Task: estimate the DFT-HSE06 result for calcium diffusing interstitially in rhombohedral perovskite AlLaO3 (path: the lowest for long-range travel along one line, charge +2) (remark: an unconfirmed saddle; not checked against measurements).
Answer: migration energy 1.40 eV

Q: What does r2SCAN on HSE06 geometries give for the In_Hf-In_Hf associate in baddeleyite-type HfO2 (charge -1, spin 1/2, about C1 symmetry, nucleus: Hf with 7 O at 2.01 to 2.26 Å, 3.65 Å from the atom with the most spin) (remark: this charge is never the stable one)?
A: The Voronoi atomic spin population ρ is -0.002 electrons.

Q: What does r2SCAN+rVV10 give for one Zr atom on substrate-free monolayer 1H-WS2 with a W-centred vacancy complex that includes all six S neighbours, three from each face (remark: not checked against measurements; the empty opening is metastable; leaving the opening costs more)?
A: The through-plane migration barrier across the sheet from the landing site is 0.33 eV.

Task: estimate the PBEsol ΔSCF on r2SCAN+rVV10 geometries result for an F atom (bonded to C; F-C 1.33 Å; one of 3 alike) of intact adsorbed hexafluoroacetylacetone (enol) on clean amorphous InGaZnO4 surface (adsorbate coverage of 0.86 per nm²) (remark: not checked against measurements; one small patch, and a learned potential made the glass; at best metastable, as a reacted form is lower; a bond of the surface opens).
Answer: core-level F 1s binding-energy shift (relative to F bonded to C in gaseous Hhfac, F-C 1.35 Å) -0.34 eV

Task: estimate the DFT-PBEsol result for Eu-substituted m-phase HfO2 (P21/c) with a Eu cation fraction of 18.8% and a compensating O-vacancy fraction of 4.69% (zero stress, one Hf26Eu6O61 special quasirandom structure (SQS)) (remark: not checked against measurements).
Answer: short lattice constant of the pseudocubic cell 5.190 Å, intermediate pseudocubic lattice parameter 5.212 Å and longest pseudocubic lattice constant 5.327 Å

Task: estimate the PBEsol on rescaled r2SCAN geometries result for cleavage through a sheet of V on Ti sites in the (100) plane of TiN in Fm-3m (2.79 V per nm² or 1 per 4 primitive cells of the plane, neutral cell, cut between atomic planes 2.12 Å apart, with Ti and N outermost on both sides) (remark: not checked against measurements; may be of another magnetic state).
Answer: change in relaxed ideal work of fracture per V atom (energy at the new surface minus that in the bulk, negative if embrittling) 0.15 eV, relative shift of the relaxed separation work from the pure-crystal value 2.3 % and relaxed work of separation W_sep (both surfaces combined) 3.05 J m-2

Task: estimate the DFT-HSE06 result for the point defect W_i in cubic La2O3 in Ia-3, No. 206 (remark: a lower state may be missing; spin-orbit coupling matters here, and is left out; less sure for a partly filled d or f shell; r2SCAN misplaces the host's 4f levels; an unsure finite-size correction; the host's gap may be too narrow; this method missed its lab check).
Answer: (5+/6+) transition level above the valence band 2.08 eV and (5+/6+) transition level below the conduction band 2.87 eV

Q: What does DFT-r2SCAN give for Ti_i in amorphous Ta50Si20N30 (starting positions at the largest voids, after relaxation, mean over sites) (remark: not checked against measurements; a learned potential made the glass; an estimate, as the glass settled further at some sites)?
A: The solution energy with bulk titanium as the reference state is -1.02 eV.

Task: estimate the ωB97M-V//r2SCAN+rVV10 result for the reaction O-SnBr3* + H2O → O-SnBr2(OH)* + HBr (co-reactant's ligand exchange; following O-H* + SnBr4 → O-SnBr3* + HBr; the grafted Sn is bonded to one O and one OH of the surface) on hydroxylated wurtzite ZnO(0001), with 5.6 bridging OH per nm² (1.08 nm² cell) (remark: not checked against measurements; other bonds change too; the polar slab has an unscreened field; the reference surface relaxed to a lower form).
Answer: overall reaction energy, from separated reactants to separated products 0.60 eV

Q: What does RPBE//rev-vdW-DF2 give for the reaction CH2CCH* → CHCCH* + H* on Rh(100) (remark: not checked against measurements)?
A: The reaction energy for separately adsorbed reactants and products is 0.32 eV.

Task: estimate the DFT-r2SCAN result for an In atom (bonded to 5 O; to 6 O without the defect; 2.62 Å from the defect) at an O vacancy holding one H (charge -1; as H on metal; the missing O was bonded to 3 In and 1 Ga; nearest metals Ga at 1.9 Å, In at 2.4 Å, In at 2.6 Å, In at 2.7 Å and In at 3.1 Å) in amorphous In-Ga mixed oxide with a molar In-to-Ga ratio of 1:1 (remark: not checked against measurements; a learned potential made the glass; it may ionize in a larger cell; metals trap two of the electrons, and in HSE06 such forms are almost never as stable as charge +1; includes a lasting rearrangement of the glass; without the cell's charged background, about 0.2 eV higher per unit of positive charge; with the core hole its sign may differ).
Answer: initial-state contribution to the In 1s binding energy shift from the average over In atoms in the defect-free film -0.17 eV and change in the atom's initial-state In 1s binding energy on introducing the defect -0.19 eV

Task: estimate the DFT-r2SCAN result for the v_B-Si_B associate in c-BN (Cs geometry, charge q = +1) (remark: the ground state's spin is unsure).
Answer: mean Si–N distance (defect Si to 4 N neighbours) 1.681 Å and net integrated spin magnetization 3 Bohr magnetons

Q: What does HSE06 ΔSCF on r2SCAN geometries give for an O atom (of a hydroxyl; neighbours In at 2.16 Å (which has 6 O), In at 2.22 Å (5 O), In at 2.46 Å (6 O); H at 0.970 Å; 0.97 Å from the defect) at interstitial H (charge +1; as a hydroxyl; nearest metals In at 2.5 Å, In at 2.6 Å, In at 2.6 Å, In at 2.8 Å and In at 3.1 Å) in amorphous multicomponent oxide with In, Ga and Zn cations in a mole ratio of 10:1:1 (remark: a learned potential made the glass; includes a lasting rearrangement of the glass; without the cell's charged background, about 0.2 eV higher per unit of positive charge)?
A: The O 1s binding energy relative to the average for oxygen in the defect-free film is 1.59 eV.

Task: estimate the r2SCAN+rVV10 on rescaled rev-vdW-DF2 geometries result for subsurface interstitial O under the Si-terminated MnP-type RhSi(011) surface (axes b < a < c, weakest-bound atom of a 10.1 O atoms/nm² adlayer (8 per cell), rest left on the surface, most stable site within 2.15 Å below the surface) (remark: the same calculation in rev-vdW-DF2 missed its lab check on pure metals; the layer reconstructs the surface, and other reconstructions may be lower; a whole plane shifted sideways, so it may depend on the slab's size; metastable, as a structure with a displaced host atom lies lower; reference state: metastable, as a structure with a displaced host atom lies over 1 eV lower).
Answer: energy relative to the adsorbed state O* 0.63 eV

Task: estimate the DFT-r2SCAN result for fluorine-doped anatase TiO2 (I41/amd), 3.12% O-site substitution, 1.8×10²¹ cm⁻³ (neutral dopants in a periodic supercell, undoped r2SCAN lattice parameters, without SOC) (remark: the same calculation in HSE06 missed its lab check).
Answer: calculated band gap change of the undoped host at the same electron concentration in a jellium background 0.085 eV, optical effective mass of the undoped host with the same number of electrons added in a jellium background 1.11 m_e and intraband plasma frequency of the pure host at equal electron doping with a homogeneous neutralizing background 1.51 eV

Q: What does DFT-HSE06 give for vacant O site near the boundary between non-crystalline SiO2 and non-crystalline InGaZnO4 (model 2) (within non-crystalline SiO2, 0.4 Å from interface no. 1) (remark: one site in one model; a metastable level; includes a wider rearrangement of the stack; an unsure charge correction; this method missed its lab check)?
A: The (+2/+1) charge transition level above the VBM of amorphous InGaZnO4 is 1.86 eV.

Q: What does r2SCAN+rVV10 give for monolayer PtSSe on monolayer PtS2, Se-Pt-S from the bottom, in AbC AbC stacking (site letters run upward, cations lowercase and anions uppercase, layers constrained to equal in-plane lattice constants) (remark: not checked against measurements)?
A: The E_VBM − E_vac (top-side vacuum, k at 0.23 of Γ→K) is -6.452 eV, the projected weight of the highest-energy valence band state on layer 1 from the bottom is 35 %, the projected weight of the highest-energy valence band state on layer 2 from the bottom is 65 %, the CBM with respect to the top-surface vacuum level (at 0.50 of the distance from Γ to M) is -5.300 eV, the wavefunction weight on layer 1 from the bottom at the conduction band edge Ec is 75 % and the wavefunction weight on layer 2 from the bottom at the conduction band edge Ec is 25 %.

Task: estimate the binary-encounter-Bethe (BEB) theory on G0W0 levels//ωB97X-D3(BJ) result for gaseous SnHF2 (name: difluorohydridotin) (remark: not checked against measurements).
Answer: total electron impact ionisation cross-section at 12 eV 0.124 Å², total electron impact ionisation cross-section at 15 eV 0.450 Å², total electron impact ionisation cross-section at 20 eV 1.75 Å², total electron impact ionisation cross-section at 30 eV 3.73 Å², total electron impact ionisation cross-section at 50 eV 5.54 Å² and total electron impact ionisation cross-section at 70 eV 6.13 Å²

Task: estimate the B3LYP-D4/C-PCM with no outer waters result for the aqueous [Co(C3H2O4)2(H2O)2]⁻ ion (octahedral, singlet, ligand bound by 4 carboxyl O; ligand, in any protonation state: malonate).
Answer: smallest bond length r(Co–O) to a ligand carboxyl group 1.869 Å, longest Co–O(carboxyl) bond length 1.889 Å and bond length R(Co–OH₂) 1.979 Å

Task: estimate the HSE06 on r2SCAN+rVV10 geometries result for polar orthorhombic HfO2 (space group 29) with a cation-site Ti fraction of 6.25% ((001) thin film, 0% epitaxial strain, one Hf30Ti2O64 SQS supercell, lowest unconstrained path found for ferroelectric switching of 32 f.u.).
Answer: calculated E_gap (at the transition state) 4.68 eV

Q: What does RPBE on rescaled r2SCAN geometries give for the F–vacancy complex in Nb in Im-3m, No. 229 (exposed to F2 gas at 1 bar, equilibrium vacancy population, compound formation suppressed) (remark: not checked against measurements; beyond the dilute limit, so only a formal value)?
A: The common logarithm of the equilibrium F-to-host atom ratio in solid solution at 100 °C is 2.8, the common logarithm of the equilibrium F-to-host atom ratio in solid solution at 400 °C is 0.1 and the common logarithm of the equilibrium F-to-host atom ratio in solid solution at 800 °C is -1.1.

Task: estimate the HISS + transition-state theory with r2SCAN prefactors result for interstitial H in amorphous In-Sn oxide (In:Sn = 9:1) (153-atom sample no. 2) (remark: a learned potential made the glass; the activation energy is too high, to judge by measurements on In-Ga-Zn oxides).
Answer: Ea from an Arrhenius fit of the defect diffusivity over 100–400 °C, charge state +1 1.06 eV and log10 of the Arrhenius prefactor of the diffusivity in cm²/s for charge +1 between 100 and 400 °C -1.6

Q: What does DLPNO-CCSD(T)/CBS//B3LYP-D4 plus ωB97M-V/SMD solvation give for H3O⁺-promoted acid hydrolysis of the Si-Cl bond of the halogen-etched Si model cluster Si(SiH3)3-Cl in water (cluster-continuum, 1 added explicit waters, etchant at 1 M, direct pathway without adduct intermediate) (remark: this method missed its lab check; rough, as its top isn't a saddle; with so few waters the barrier may be far off)?
A: The overall free-energy barrier ΔG‡ (25 °C, largest climb from the reactants or any earlier minimum) is 123.1 kJ/mol and the log₁₀(k_TST/s⁻¹) per bond (25 °C, [etchant] = 1 M) is -8.8.

Q: What does r2SCAN + T-matrix and Boltzmann transport give for the point defect P_i in zincblende SiC (charge state +1, free-carrier scattering neglected, defect concentration 1 × 10²⁰ cm⁻³) (remark: this method missed its lab check on dopants that give free carriers; the defect's scattering is probably a little low)?
A: The mean inverse phonon lifetime at 2 THz from defect-induced force-constant changes alone is 0.80 ns⁻¹, the mean inverse phonon lifetime at 3 THz from defect-induced force-constant changes alone is 5.4 ns⁻¹, the mean inverse phonon lifetime at 4 THz from defect-induced force-constant changes alone is 28 ns⁻¹, the mean inverse phonon lifetime at 6 THz from defect-induced force-constant changes alone is 210 ns⁻¹, the mean inverse phonon lifetime at 8 THz from defect-induced force-constant changes alone is 200 ns⁻¹ and the mean inverse phonon lifetime at 12 THz from defect-induced force-constant changes alone is 130 ns⁻¹.